We ran r2SCAN-D4//ωB97X-D3(BJ) on gaseous TeH(NMe2) (name: (dimethylamido)hydridotellurium) (remark: not checked against measurements; the ion is at best metastable) and found that its adiabatic ionisation energy is 7.28 eV.
When gaseous SiCl3(NEt2) (name: trichloro(diethylamino)silane) is calculated with CCSD(T)//ωB97X-D3(BJ) (remark: not checked against measurements), the adiabatic ionisation energy is 8.44 eV, the EA_adiab is 0.13 eV and the anion vertical electron detachment energy (VEDE) is 2.27 eV.